Computed values

Compound	Symmetry	Case	Functional	Remark	Result
KNi3F7	Imma	-	PBE+U	-	lattice constant a 6.989 Å; lattice constant b 10.89 Å; lattice constant c 7.356 Å
Ga3As2P	I-4m2	-	PBE0	-	calculated band gap 2.1 eV
Sr2CdAlBi4	I-4m2	-	CHGNet 0.3.0 (machine-learned potential)	doubtful: it relaxed to a cell whose proportions differ from the given one's by over 8%	volume 32 Å³/atom
Pd2GeBi	Cm	-1% uniaxial strain along [100]	PBE	-	density of states within about 0.2 eV of the Fermi level 0.353 states/eV per atom; energy relative to the unstrained cell 0.364 meV/atom; uniaxial stress, positive in tension -0.567 GPa
IrPtNi6Si8	Pm	-	MACE-MPA-0 (machine-learned potential)	-	bulk modulus 168 GPa
HgS	P63mc	-	Stillinger-Weber (force field)	-	lowest optical phonon at the zone centre (negative if imaginary) 38.07 cm⁻¹
ZrPtS4	-	2D sheet, +2% uniaxial strain in its plane, at right angles to a shortest lattice vector, other dimensions held	HSE06@PBE	-	calculated smallest direct gap 2.035 eV
L10 NiFe	P4/mmm	-	PBE	-	lowest optical phonon at the zone centre (negative if imaginary) 190.6 cm⁻¹
YSc6N7	R-3m	-1.5% biaxial strain in the (0001) plane	PBEsol	-	volume 11 Å³/atom
GaAlNP	Pmm2	-	SevenNet-l3i5 (machine-learned potential)	-	volume 15 Å³/atom
Pb2Sn2TeSSe2	P4/mmm	+0.75% biaxial strain in the (100) plane	r2SCAN	-	energy relative to the unstrained cell 0.857 meV/atom; mean in-plane stress, positive in tension 0.619 GPa
HgZn5S4Se2	Cm	-	SCAN	doubtful: it includes the strain energy of another functional's geometry	formation energy -0.8 eV/atom